DFT results

CuZnGa₂ (space group Cmcm, No. 63) was studied in HSE06 (remark: without LO-TO splitting), where its top zone-centre optical mode equals 210 1/cm.
ScTiNO₂ (space group Imma, No. 74) was studied in PBEsol, where its E_form equals -2.61 eV atom⁻¹.